| Crystal | Case | Method | Remark | Result |
|---|---|---|---|---|
| Si32P4O74 model of phosphosilicate glass with one phosphorus atom per eight silicon atoms | one H2O molecule, at the bottleneck of one simulation cell, within a ring of 6 Si, 1 P and 7 O, centered 2.32 Å from the nearest atom of the unperturbed glass, shortest contact H···O 2.05 Å | rev-vdW-DF2 on r2SCAN+rVV10 geometries | not checked against measurements; the glass is a bond-switching model; one of the path's saddles is unconfirmed, so the barrier may be too low | Ea for permeation (highest transition state on the easiest route through the glass vs. the free gas) 0.12 eV; diffusion barrier (highest point on the lowest-barrier path through the glass, relative to the lowest-energy site) 0.55 eV |
| OSG (SiCOH) with two methyl groups per three Si atoms (modeled as Si27C18O45H54) | one Xe atom | PBE0-D3(BJ) on r2SCAN+rVV10 geometries | not checked against measurements; the glass is a bond-switching model; in some cells the top is approximate, as no saddle converged, or one of the path's saddles is unconfirmed, so the barrier may be too low, or a lower path may be missing | activation energy for permeation, from the gas phase to the top of the easiest path through the glass (median of 5 cells) 0.39 eV; 5-cell median of the bottleneck energy on the easiest diffusion path through the glass, relative to the most stable site 0.68 eV |
| amorphous Si2N2O | one N2 molecule, at one cell's bottleneck, in a ring of 8 Si, 6 N and 2 O atoms, centred 1.54 Å from the nearest atom of the undisturbed glass, closest contact N to O 2.27 Å | rev-vdW-DF2 on r2SCAN+rVV10 geometries | not checked against measurements; a learned potential made the glass; for the intact gas, which may also react with the glass | Ea for permeation (highest transition state on the easiest route through the glass vs. the free gas) 4.25 eV; diffusion barrier (highest point on the lowest-barrier path through the glass, relative to the lowest-energy site) 3.55 eV |
| glassy Al2O3 | one He atom, at the diffusion-path bottleneck for a single cell, surrounding ring of 5 Al and 5 O, nearest atom of the undisturbed glass 1.76 Å from the centre, closest gas–glass pair He–Al at 1.86 Å | r2SCAN+rVV10 | not checked against measurements; a learned potential made the glass | Ea for permeation (highest transition state on the easiest route through the glass vs. the free gas) 1.36 eV; diffusion barrier (highest point on the lowest-barrier path through the glass, relative to the lowest-energy site) 1.27 eV; ΔZPE (permeation barrier) 0.08 eV |